Relaxed structures from a DFT study of interstitial O near the interface of Hf0.5Zr0.5O2/SiO2 on Si(001)

They can include metastable forms and reference structures, such as a clean host or a free molecule. Learned potentials proposed many of the starting structures, and made any amorphous part.

A periodic cell (H4Hf17O130Si122Zr16), relaxed in r2SCAN:
289
Lattice="10.8885 0 0 0 10.8885 0 1.0861 -0.355 38.0228" pbc="T T T"
O 2.799 2.781 0.151
O 8.26 8.164 0.185
Si 9.388 9.336 0.23
Si 3.952 3.934 0.309
Si 1.95 7.128 0.341
Si 1.54 1.778 0.426
Si 4.069 9.452 0.415
Si 7.151 7.019 0.501
Si 7.435 1.869 0.615
Si 9.129 3.63 0.609
Si 0.188 8.224 1.512
Si 2.789 0.109 1.617
Si 8.431 0.077 1.715
Si 5.609 2.869 1.679
Si 2.949 5.541 1.719
Si 5.587 8.249 1.744
Si 8.269 5.443 1.802
Si 10.94 2.818 1.856
Si 4.225 1.438 2.984
Si 9.749 6.86 2.986
Si 1.485 9.586 2.989
Si 6.99 9.625 3.049
Si 1.507 4.216 3.073
Si 4.29 6.86 3.125
Si 9.739 1.345 3.194
Si 6.886 4.171 3.172
Si 5.588 0.083 4.385
Si 2.882 2.798 4.379
Si 8.307 2.759 4.442
Si 0.169 5.552 4.44
Si 2.867 8.246 4.383
Si 8.366 8.221 4.367
Si 0.218 0.002 4.491
Si 5.599 5.53 4.539
Si 1.568 1.425 5.789
Si 6.945 1.412 5.785
Si 4.214 4.132 5.804
Si 9.694 4.145 5.774
Si 1.533 6.896 5.783
Si 7.021 6.892 5.806
Si 9.701 9.548 5.795
Si 4.245 9.595 5.762
Si 8.33 0.046 7.115
Si 5.602 2.778 7.14
Si 11.066 2.781 7.132
Si 2.877 5.523 7.136
Si 5.626 8.245 7.139
Si 2.916 0.069 7.16
Si 8.355 5.5 7.164
Si 11.061 8.209 7.165
Si 4.287 1.421 8.526
Si 9.686 1.408 8.478
Si 6.967 4.128 8.5
Si 1.533 4.162 8.492
Si 4.267 6.855 8.495
Si 9.715 6.852 8.538
Si 1.541 9.573 8.502
Si 7 9.592 8.506
Si 11.028 0.023 9.831
Si 2.93 2.83 9.834
Si 5.669 0.065 9.874
Si 8.317 2.752 9.855
Si 5.623 5.491 9.867
Si 11.072 5.488 9.887
Si 2.925 8.224 9.861
Si 8.34 8.22 9.88
Si 1.543 1.421 11.068
Si 9.659 4.127 11.197
Si 1.563 6.861 11.223
Si 6.971 6.854 11.232
Si 4.339 9.567 11.207
Si 7.004 1.397 11.293
Si 4.296 4.142 11.276
Si 9.68 9.577 11.27
Si 2.954 0.128 12.394
Si 11.039 2.694 12.424
Si 2.945 5.549 12.608
Si 8.324 5.502 12.589
Si 11.087 8.215 12.583
Si 8.306 -0.003 12.705
Si 5.658 2.766 12.666
Si 5.667 8.209 12.652
Si 1.506 4.073 13.703
Si 1.663 9.644 13.733
Si 4.262 1.342 13.936
Si 9.779 1.357 13.921
Si 7.007 4.146 14.039
Si 9.722 6.856 13.95
Si 4.249 6.923 14.066
Si 6.99 9.517 14.179
Si 2.606 2.554 15.058
Si 10.93 5.216 15.08
Si 0.554 0.217 15.155
Si 8.73 2.995 15.191
Si 3.266 8.782 15.199
Si 5.852 5.772 15.345
Si 5.069 10.427 15.25
Si 8.233 7.878 15.492
O 1.552 1.429 15.624
O 9.836 4.118 15.688
O 7.045 6.801 15.771
H 0.837 5.836 16.163
O 3.053 3.413 16.368
O 8.199 2.2 16.517
O 11.175 10.247 16.534
O 2.451 8.617 16.645
H 5.327 -0.028 16.654
O 5.182 5.388 16.779
O 8.886 8.096 16.997
Si 1.263 9.35 17.492
Si 2.612 3.411 17.924
Si 7.904 2.685 18.031
O 6.487 3.472 17.962
O 10.039 5.915 18.016
O 1.091 4.001 18.081
Si 5.357 4.609 18.175
Si 9.785 7.503 18.223
O 11.216 8.255 18.223
O 2.696 1.893 18.447
O 9.254 3.472 18.516
O 3.85 4.194 18.65
O 1.975 10.257 18.62
Si 10.524 4.498 18.657
O 7.584 1.431 18.967
Si 2.099 0.767 19.416
O 6.002 5.506 19.362
O 9.049 7.722 19.682
O 0.607 1.301 19.819
O 6.788 10.021 19.997
O 10.769 4.735 20.235
Si 7.619 0.509 20.283
O 9.215 0.23 20.539
O 3.007 0.576 20.731
Si 6.453 5.12 20.878
Si 10.514 1.016 21.047
O 7.91 4.478 21.149
Si 9.261 7.966 21.278
Hf 6.088 8.723 21.3
O 5.352 4.079 21.501
O 7.106 1.219 21.632
O 6.464 6.596 21.566
O 10.429 8.95 21.623
O 3.336 5.692 21.682
O 10.149 2.379 21.928
Zr 9.813 4.462 21.879
O 4.232 8.168 21.887
O 2.865 3.102 22.082
O 9.421 6.566 22.137
O 1.656 7.65 22.141
O 7.93 8.529 22.103
Si 3.927 4.286 22.21
O 11.317 0.294 22.27
Si 3.117 7.118 22.39
Hf 3.089 1.055 22.636
O 5.567 10.156 22.563
Zr 0.823 9.186 23.108
O 11.362 4.783 23.273
O 2.716 9.985 23.28
Zr 7.651 6.601 23.424
Hf 6.597 0.8 23.511
O 4.817 1.741 23.553
O 1.672 1.831 23.812
O 6.534 4.943 23.848
Hf 10.513 1.52 23.93
O 3.881 4.47 23.884
O 8.487 1.897 24.019
O 8.946 4.859 24.073
O 3.415 7.092 24.055
O 5.949 7.55 24.108
Zr 4.501 9.177 24.177
Hf 1.903 3.798 24.322
O 11.588 7.773 24.696
O 10.735 10.555 24.671
Zr 10.506 6.023 24.88
O 8.838 7.4 24.902
O 6.242 10.116 24.898
Hf 5.104 5.855 25.019
Zr 7.575 3.533 25.075
O 3.784 0.192 25.335
O 10.984 2.917 25.377
O 6.582 1.64 25.499
O 1.41 5.387 25.62
Zr 4.524 2.09 25.817
O 2.707 2.954 26.032
O 5.667 3.972 25.979
O 3.808 8.622 26.042
Hf 2.27 7.236 26.097
O 6.795 6.263 26.345
O 8.636 9.823 26.252
O 3.827 5.913 26.554
Hf 10.629 10.29 26.662
Zr 6.91 10.611 26.757
O 10.069 6.326 26.946
Hf 8.373 7.644 26.873
O 1.433 9.01 26.933
O 1.504 0.625 26.995
O 8.092 3.685 26.974
Zr 3.184 10.291 27.149
O 9.98 1.195 27.324
Hf 0.938 2.517 27.277
O 4.75 0.992 27.506
O 6.802 8.766 27.663
Zr 6.531 4.842 27.89
O 10.036 8.831 28.054
O 7.291 1.117 28.183
O 2.038 6.855 28.158
O 10.363 3.779 28.276
O 4.888 3.713 28.449
O 2.168 3.625 28.461
Hf 8.879 2.344 28.551
Zr 3.406 5.271 28.558
O 8.068 6.236 28.587
O 4.386 9.443 28.578
Hf 9.897 5.61 28.919
O 5.258 6.261 28.9
Zr 0.886 8.424 28.992
Zr 5.607 1.842 29.348
Hf 5.75 8.133 29.32
O 2.122 9.994 29.317
O 11.621 1.759 29.529
O 7.299 3.431 29.48
O 3.627 1.507 29.963
O 10.943 6.871 30.072
O 5.678 0.059 30.209
Hf 2.221 2.858 30.36
O 2.866 5.021 30.45
Hf 3.808 10.319 30.431
O 9.12 1.758 30.47
O 7.309 8.249 30.468
O 9.433 4.614 30.829
O 10.981 9.429 30.858
Zr 10.794 0.572 31.041
O 4.517 8.44 30.959
O 5.682 2.771 31.364
Zr 7.747 3.29 31.557
O 0.907 3.718 31.738
O 1.774 1.053 31.849
Si 7.619 8.419 32.021
Si 10.44 4.502 32.083
O 7.027 5.056 32.191
O 2.249 7.296 32.208
Hf 10.932 7.871 32.197
O 3.306 3.375 32.268
O 8.996 7.669 32.343
O 7.612 9.977 32.401
Zr 2.378 5.233 32.508
O 3.155 9.925 32.572
Si 4.71 2.704 32.663
O 11.078 5.844 32.693
O 9.851 0.453 32.78
O 7.56 1.746 32.787
O 6.39 7.696 32.901
Hf 3.949 8.003 32.934
O 4.24 1.187 33.036
O 4.633 6.014 33.005
Si 2.74 0.533 33.066
Si 8.275 0.349 33.156
O 9.622 3.6 33.182
Si 6.28 6.038 33.208
O 5.322 3.439 33.988
O 11.029 8.763 33.953
O 1.974 0.723 34.458
O 2.325 5.313 34.471
O 7.074 5.893 34.63
O 7.972 0.099 34.739
Si 9.873 3.433 34.842
O 3.297 7.736 34.818
O 11.398 2.84 35.137
O 9.163 7.494 35.333
O 8.668 2.523 35.38
O 3.352 2.656 35.448
O 9.54 4.925 35.373
Si 10.639 8.204 35.419
Si 1.876 1.949 35.531
Si 4.972 2.926 35.51
Si 2.359 6.574 35.485
Si 8.395 6.087 35.569
Si 7.629 1.315 35.737
O 6.037 1.694 35.711
O 11.738 7.084 35.791
O 10.692 9.305 36.646
O 5.313 3.951 36.734
O 2.811 6.01 36.944
O 1.796 1.293 37.014
O 7.804 6.025 37.082
O 8.012 0.853 37.223
H 5.811 9.672 37.234
H 10.694 3.685 37.294
O 4.072 7.966 37.951

A periodic cell (H8Hf34O261Si244Zr32, charge -2), relaxed in HSE06:
579
Lattice="10.8885 10.8885 0 -10.8885 10.8885 0 1.0861 -0.355 38.0228" pbc="T T T"
O -8.025 13.617 0.2
O 2.853 13.608 0.202
O -2.567 18.998 0.245
O -2.553 8.122 0.273
Si -1.409 9.274 0.297
Si -6.853 14.746 0.311
Si 4.02 14.741 0.328
Si -1.43 20.156 0.275
Si 1.601 1.73 0.439
Si 2.034 7.069 0.35
Si -6.773 9.385 0.443
Si 1.594 12.598 0.411
Si 2.006 17.937 0.387
Si -3.663 6.972 0.538
Si 4.132 9.413 0.452
Si -3.683 17.85 0.498
Si -1.706 3.576 0.634
Si -3.383 12.681 0.593
Si 7.506 12.689 0.577
Si -1.704 14.453 0.621
Si 0.266 8.143 1.551
Si -8.051 10.941 1.633
Si 2.838 10.949 1.642
Si 0.245 19.038 1.552
Si 3.025 5.472 1.721
Si -2.403 10.908 1.738
Si 8.481 10.909 1.721
Si -5.211 13.672 1.679
Si 5.677 13.671 1.677
Si 3.018 16.35 1.745
Si -2.562 5.381 1.835
Si -5.247 8.19 1.767
Si 5.646 8.188 1.759
Si -2.571 16.267 1.805
Si 0.104 2.763 1.871
Si 0.105 13.637 1.855
Si -1.08 6.794 3.009
Si -9.356 9.532 3.003
Si 1.542 9.529 3.008
Si -6.611 12.265 2.989
Si 4.279 12.27 2.996
Si -1.097 17.68 2.998
Si 1.564 4.164 3.073
Si -6.545 6.799 3.141
Si 4.344 6.802 3.133
Si -3.849 9.57 3.063
Si 7.041 9.57 3.055
Si 1.556 15.037 3.078
Si -1.104 1.291 3.199
Si -3.958 4.103 3.176
Si -1.099 12.181 3.206
Si -3.955 14.996 3.169
Si -2.535 2.704 4.448
Si -7.975 8.191 4.391
Si -2.473 8.161 4.376
Si 2.92 8.189 4.397
Si -5.255 10.914 4.393
Si 5.637 10.913 4.392
Si -7.957 13.629 4.378
Si -2.534 13.596 4.447
Si 2.933 13.628 4.388
Si 0.213 16.373 4.444
Si -2.475 19.051 4.373
Si -5.242 5.466 4.546
Si 0.223 5.486 4.453
Si -10.627 10.834 4.495
Si 0.264 10.83 4.5
Si -5.242 16.356 4.539
Si -1.15 4.088 5.778
Si 4.256 4.078 5.802
Si -3.823 6.832 5.807
Si 1.577 6.841 5.787
Si -6.601 9.541 5.765
Si -1.145 9.493 5.8
Si 4.294 9.542 5.767
Si -3.903 12.249 5.784
Si 6.988 12.247 5.787
Si -9.279 12.259 5.785
Si 1.612 12.255 5.791
Si -1.153 14.98 5.778
Si 4.257 14.969 5.811
Si -3.826 17.723 5.803
Si 1.571 17.731 5.78
Si -1.143 20.384 5.795
Si 0.219 2.723 7.133
Si 2.917 5.466 7.138
Si -5.224 8.188 7.136
Si 5.67 8.189 7.139
Si -2.523 10.881 7.113
Si 8.375 10.882 7.114
Si -5.25 13.614 7.138
Si 0.218 13.614 7.13
Si 5.644 13.615 7.144
Si 2.915 16.363 7.136
Si -2.491 5.444 7.167
Si 0.212 8.152 7.168
Si -7.936 10.905 7.159
Si 2.959 10.904 7.163
Si -2.494 16.337 7.165
Si 0.213 19.046 7.164
Si -1.165 1.359 8.478
Si -3.882 4.078 8.501
Si 1.566 4.108 8.489
Si -6.588 6.809 8.492
Si -1.14 6.8 8.538
Si 4.303 6.804 8.486
Si -9.313 9.529 8.499
Si -3.861 9.543 8.5
Si 1.579 9.522 8.494
Si 7.042 9.542 8.498
Si -1.169 12.246 8.467
Si -6.574 12.263 8.521
Si 4.322 12.264 8.525
Si -3.889 14.968 8.491
Si 1.566 15.004 8.483
Si -1.138 17.695 8.531
Si 2.957 2.778 9.836
Si 0.172 10.861 9.813
Si 11.063 10.867 9.833
Si -2.542 13.59 9.841
Si 2.96 13.677 9.828
Si -5.236 5.443 9.861
Si 0.214 5.432 9.884
Si 5.653 5.442 9.858
Si -7.931 8.181 9.858
Si -2.525 8.169 9.873
Si 2.96 8.172 9.852
Si 8.378 8.174 9.877
Si -5.197 10.906 9.867
Si 5.711 10.907 9.861
Si 8.357 13.593 9.859
Si 0.216 16.331 9.877
Si 1.567 12.264 11.044
Si 1.566 1.379 11.078
Si -1.197 4.082 11.205
Si -3.9 6.813 11.222
Si 1.592 6.81 11.209
Si 7 6.808 11.21
Si -6.532 9.531 11.204
Si -1.181 9.532 11.245
Si 4.379 9.518 11.18
Si -1.204 14.972 11.171
Si 1.591 17.706 11.213
Si 4.321 4.1 11.264
Si 9.715 9.534 11.267
Si -3.864 12.243 11.275
Si 7.035 12.241 11.286
Si 4.32 14.993 11.27
Si 0.184 2.655 12.443
Si -7.92 10.973 12.409
Si 2.991 10.973 12.352
Si 0.168 13.536 12.392
Si -2.551 5.462 12.58
Si 2.973 5.507 12.6
Si -5.21 8.173 12.639
Si 0.218 8.163 12.554
Si 5.701 8.168 12.627
Si -2.542 16.341 12.562
Si 2.967 16.404 12.605
Si 0.231 19.057 12.579
Si -2.559 10.84 12.673
Si 8.338 10.845 12.699
Si -5.205 13.619 12.651
Si 5.68 13.612 12.653
Si 1.539 4.05 13.719
Si 1.69 9.601 13.667
Si 1.525 14.91 13.668
Si -9.217 9.602 13.755
Si -1.157 6.824 13.929
Si -6.606 12.214 13.924
Si -1.108 12.212 13.883
Si 4.28 12.184 13.905
Si 9.792 12.207 13.927
Si -1.148 17.689 13.915
Si 4.278 6.897 14.036
Si -3.863 15.004 14.017
Si 7.005 15.006 14.025
Si -6.645 6.923 14.064
Si -3.875 9.478 14.139
Si 7.019 9.466 14.152
Si 2.609 13.382 15.027
Si 0.056 16.045 15.041
Si 2.631 2.528 15.082
Si 0.041 5.187 15.07
Si 0.558 11.055 15.069
Si 0.565 0.185 15.172
Si -2.167 2.962 15.181
Si -7.584 8.811 15.229
Si 3.279 8.753 15.15
Si -5.765 10.422 15.215
Si 5.094 10.383 15.21
Si -2.161 13.836 15.181
Si 5.875 5.748 15.329
Si -5.048 5.755 15.325
Si -2.654 7.845 15.469
Si 8.267 7.83 15.464
O 1.569 1.399 15.581
O -1.057 4.087 15.643
O 1.554 12.252 15.567
O -1.036 14.948 15.635
O -3.833 6.759 15.725
O 7.077 6.761 15.762
H 0.87 16.67 16.103
H 0.803 5.813 16.169
O 3.047 14.241 16.33
O 3.047 3.312 16.434
O 0.243 10.152 16.398
O -2.72 13.067 16.505
O 8.182 13.076 16.506
O 2.449 8.589 16.579
H -5.482 10.846 16.615
H 5.353 10.811 16.613
O 0.341 21.163 16.583
O 5.171 5.353 16.735
O -8.315 8.769 16.719
O 5.135 16.301 16.746
O -1.921 18.968 16.93
O -2.03 8.082 16.971
Si 1.224 9.302 17.392
Si 1.329 20.304 17.568
Si 2.59 14.274 17.884
O -4.432 14.351 17.94
O 6.502 14.445 17.881
O -0.786 16.782 17.911
Si 2.573 3.403 17.984
O -0.914 5.91 18.034
Si -3.012 13.573 18.022
Si 7.876 13.601 18.011
O 1.082 14.881 18.02
O 1.065 4.04 18.067
O 0.321 8.197 18.127
Si 5.332 15.523 18.147
Si -1.134 7.503 18.211
Si -5.55 15.499 18.159
Si -1.01 18.365 18.152
O 0.424 19.106 18.152
O 2.606 12.766 18.415
O -1.664 14.383 18.445
O -1.645 3.46 18.484
O 1.863 10.271 18.49
O 2.586 1.935 18.621
O 3.831 4.212 18.638
O 3.838 15.045 18.596
Si -0.37 15.373 18.612
Si -0.394 4.502 18.674
O -8.969 10.315 18.769
O -3.309 12.351 19.001
O 7.467 12.383 18.953
O -4.957 5.542 19.334
O 5.992 5.538 19.305
Si 1.958 11.632 19.34
Si -8.87 11.7 19.625
O -1.715 18.554 19.603
O -1.831 7.829 19.654
O 0.48 12.17 19.782
O 0.52 1.299 20.033
O -4.215 10.101 20.04
O 6.64 10.15 20.082
O -0.154 4.717 20.24
O -0.154 15.586 20.181
Si -3.33 11.443 20.337
Si 7.486 11.515 20.309
O -1.746 11.116 20.602
O 9.066 11.224 20.568
O 2.84 11.385 20.639
Si -4.472 5.237 20.859
O -7.973 11.571 20.946
Si -4.51 16.107 20.856
O -3.021 4.592 21.1
Si -0.442 11.918 21.077
O -3.041 15.514 21.142
Si -0.553 1.075 21.201
Si -1.475 18.805 21.197
Si -1.67 8.066 21.262
Hf 6.139 8.79 21.416
Hf -4.902 8.85 21.395
O -4.475 6.728 21.503
O 6.303 6.687 21.538
O -5.629 15.082 21.451
O 5.344 15.091 21.53
O -0.367 19.866 21.509
O 6.987 12.29 21.628
O 3.432 5.991 21.741
O -0.505 9.021 21.674
O -3.828 12.153 21.679
O -6.754 8.247 21.824
Zr -1.121 15.367 21.844
O 3.276 16.638 21.755
Zr -1.136 4.532 21.897
O 8.044 8.39 21.936
O -0.82 13.28 21.929
O -0.903 2.457 22.05
O -1.539 6.65 22.081
O -3.006 8.635 22.081
O 4.237 8.557 22.079
O -1.309 17.444 22.108
O 2.842 3.312 22.247
O 1.681 7.865 22.216
O 2.974 14.001 22.208
O 1.585 18.578 22.239
Si 3.909 4.52 22.26
O 0.448 11.255 22.277
Si 3.948 15.268 22.288
Si 3.06 18.092 22.422
Si 3.159 7.398 22.504
O 10.928 11.182 22.484
Hf 2.774 11.9 22.532
O -5.528 10.342 22.625
Hf -7.718 12.022 22.873
O 6.315 9.865 23.009
O 4.605 11.564 23.119
O 0.428 4.867 23.221
Zr 0.69 9.267 23.234
O 0.437 15.612 23.188
Zr 0.722 20.133 23.177
O -8.292 10.031 23.335
Zr -3.265 6.757 23.393
Zr -3.245 17.556 23.355
O 2.516 10.09 23.529
Hf 6.645 11.787 23.505
Hf -4.353 11.823 23.59
O -6.004 12.901 23.628
O 1.581 1.885 23.764
O 1.555 12.829 23.848
O -4.408 15.936 23.781
O 3.85 4.741 23.904
O -4.434 5.179 23.858
O 3.891 15.48 23.94
O -2.029 4.918 23.959
O -4.986 7.738 24.042
Hf -0.446 12.557 24.036
O -2.503 12.95 24.03
O -2.003 15.779 23.951
Hf -0.451 1.577 24.111
O 3.424 7.319 24.144
O 3.41 18.134 24.078
Hf 1.911 3.891 24.245
O 6.05 7.608 24.203
Zr -6.455 9.292 24.216
Zr 4.484 9.698 24.235
O 8.378 12.809 24.272
Hf 1.9 14.761 24.291
O 5.877 13.277 24.604
O 0.624 18.744 24.726
Zr -0.421 6.035 24.845
O -2.092 7.484 24.85
O 0.606 7.868 24.756
O -0.269 10.725 24.763
Zr -0.418 16.908 24.764
O -2.039 18.337 24.794
O -4.625 10.193 24.914
O 10.673 10.652 24.874
Hf 5.115 6.015 25.016
Zr -3.378 14.583 25.034
Zr 7.418 14.609 24.993
Hf 5.05 16.938 25.069
O -7.145 11.266 25.187
O 0.147 3.153 25.338
O 6.166 10.592 25.373
O 0.087 14.026 25.379
O 1.458 5.554 25.538
O 3.714 11.448 25.505
O 1.436 16.412 25.479
O -4.326 12.586 25.612
O -5.293 14.95 25.898
O 2.743 3.044 25.951
Hf 2.239 7.437 26.033
O 3.74 8.922 26.037
O -7.199 8.771 26.082
Zr -6.283 13.132 26.081
Zr 4.484 13.261 26.134
O 2.676 14.017 26.065
O 5.616 15.134 26.09
Hf 2.14 18.225 26.126
O 6.899 6.05 26.286
O -4.167 6.426 26.374
O 3.851 6.176 26.601
O -2.192 9.749 26.573
O 3.763 16.994 26.599
O -1.08 6.01 26.693
O 8.593 9.718 26.734
O -1.015 16.826 26.653
Hf 8.412 7.507 26.801
Zr -4.007 10.635 26.788
O -2.954 3.723 26.922
Hf -2.53 7.638 26.876
Hf 10.456 10.435 26.896
Hf -0.267 10.492 26.864
O 1.508 0.805 26.998
O 1.349 9.161 26.999
Zr -7.869 10.453 26.999
O -2.882 14.491 26.961
O 1.234 20.015 26.979
O -0.893 1.503 27.116
O 1.508 11.7 27.06
O -0.935 12.372 27.112
Hf 0.943 2.722 27.212
Zr 3.141 10.451 27.226
Zr 6.613 10.385 27.261
Hf 0.914 13.605 27.295
O -6.07 11.511 27.475
O 6.742 8.355 27.611
O 4.847 11.97 27.641
O -4.309 8.847 27.695
Zr -4.392 5.006 27.918
Zr -4.359 15.61 27.855
O 1.91 6.941 28.13
O -0.887 7.927 28.144
O 7.342 12.055 28.146
O -5.858 14.045 28.1
O 1.892 17.757 28.146
O -0.903 18.732 28.151
O -0.472 3.946 28.272
O -3.53 11.9 28.301
O -0.547 14.795 28.338
O 2.309 3.714 28.398
Hf 8.859 13.423 28.411
O 4.866 14.68 28.429
Zr 3.22 5.49 28.48
O 4.85 9.572 28.503
Hf -2.001 13.334 28.502
O 2.192 14.675 28.49
O -2.833 6.208 28.61
Zr 3.384 16.337 28.608
O -2.882 16.931 28.613
Hf -0.907 5.891 28.848
O 5.188 6.012 28.932
O -5.669 6.455 28.934
O -0.337 10.373 28.938
Hf -0.95 16.721 28.878
O -8.086 9.643 28.962
O 10.593 10.317 28.98
Zr 0.801 8.604 29.137
Zr 0.829 19.379 29.077
O 2.478 9.961 29.225
Hf 5.813 7.89 29.32
Zr -5.224 12.551 29.326
Zr 5.692 12.877 29.412
O 0.916 1.881 29.488
Hf -5.108 8.349 29.503
O 0.824 12.799 29.482
O -3.643 14.268 29.481
O 7.306 14.412 29.48
O -5.482 10.454 29.867
O -7.165 12.341 29.98
O 3.738 12.47 30.006
O 0.202 6.943 30.243
Hf 2.379 2.935 30.315
O 5.862 11.125 30.266
O 9.241 12.8 30.321
O 0.188 17.822 30.259
O 2.931 5.069 30.416
O 7.364 8.235 30.42
Hf 4.058 10.358 30.411
O -1.691 12.772 30.427
Hf 2.305 13.816 30.358
O -3.525 8.183 30.531
O 2.97 15.991 30.509
Hf -7.354 10.326 30.637
Zr -0.007 11.39 30.73
Zr 10.841 11.411 30.657
O -1.314 4.683 30.855
O 4.602 8.415 30.9
O -1.413 15.595 30.875
O -6.492 8.461 31.018
O 0.959 20.274 30.984
O 0.623 9.389 31.069
O -5.071 13.383 31.355
O 5.802 13.75 31.412
Zr -3.008 14.13 31.491
Zr 7.912 14.227 31.498
O 1.974 0.875 31.73
O 1.085 3.708 31.744
O 0.995 14.701 31.724
O 1.836 11.949 31.76
Si 7.696 8.463 31.97
Si -0.278 4.506 32.066
Si -3.19 8.45 32.081
Si -0.375 15.458 32.089
O 3.509 3.396 32.176
O -3.694 5.07 32.248
O -3.841 15.845 32.17
Hf 0.259 18.798 32.232
O 2.414 7.268 32.28
Hf 0.214 7.855 32.264
O 3.388 14.3 32.291
O -1.718 18.829 32.252
O -1.759 7.845 32.393
O -3.393 10.015 32.386
O 7.446 9.989 32.409
O 9.852 11.048 32.378
O 2.376 18.138 32.39
Zr 2.545 5.232 32.513
O 3.324 9.95 32.529
O -1.008 11.124 32.478
Si -6.059 13.504 32.638
Zr 2.43 16.112 32.551
O 0.372 5.811 32.743
O 7.773 12.657 32.687
Si 4.793 13.627 32.665
O 6.535 7.633 32.846
O -7.656 9.866 32.825
O -3.138 12.651 32.802
O 0.259 16.766 32.782
O -4.393 7.689 32.95
Hf 4.076 8.027 32.943
O 4.743 6.019 33.017
Si 8.366 11.191 32.989
Si 2.801 11.441 32.965
O 4.304 12.111 32.992
Hf -6.82 7.963 33.063
Si -2.496 11.199 33.056
Si -8.127 11.387 33.117
O -6.628 12.047 33.08
O 4.778 16.885 33.088
O -1.075 3.599 33.188
Si 6.391 5.994 33.178
O -1.124 14.498 33.199
Si -4.475 6.024 33.25
O -5.469 14.246 33.971
O 5.414 14.309 34.014
O 0.295 19.636 34.045
O 0.316 8.734 34.054
O 1.928 0.801 34.436
O 2.059 11.608 34.385
O 2.48 5.292 34.48
O 2.422 16.146 34.525
O 8.222 11.023 34.62
O -3.678 16.749 34.593
O -3.691 5.915 34.68
O -2.688 10.96 34.673
Si -0.883 3.464 34.837
O 3.444 7.722 34.838
Si -0.884 14.305 34.836
O 3.429 18.553 34.945
O 0.633 2.908 35.219
O 0.634 13.705 35.166
O -1.234 4.934 35.399
O -1.583 7.482 35.417
O -2.07 13.379 35.393
O 8.807 13.434 35.373
O -1.244 15.773 35.421
O -1.606 18.34 35.361
O 3.479 2.574 35.477
Si 2.508 6.55 35.488
Si -0.094 8.167 35.486
Si 1.988 12.781 35.504
O 3.486 13.444 35.481
Si -5.785 13.72 35.487
Si 5.098 13.733 35.504
Si 2.455 17.391 35.542
Si -0.127 19.045 35.464
Si 1.961 1.97 35.559
Si -2.372 6.086 35.607
O 6.203 12.526 35.649
Si -2.385 16.938 35.564
Si -3.092 12.148 35.677
Si 7.807 12.182 35.651
O -4.696 12.504 35.657
O 1.007 7.046 35.862
O 0.958 17.924 35.875
O -0.063 9.247 36.737
O -5.457 14.718 36.743
O -0.106 20.132 36.712
O 5.422 14.723 36.767
O 2.965 5.966 36.946
O 1.879 1.268 37.024
O 1.895 12.103 36.987
O 2.881 16.804 37.008
O -2.979 5.995 37.115
O -3.017 16.891 37.068
O -2.762 11.683 37.185
O 8.157 11.706 37.152
H -0.137 3.665 37.336
H -5.041 9.597 37.254
H 5.874 9.639 37.275
H -0.126 14.517 37.318
O -6.775 7.9 38.015
O 4.126 7.941 38.003
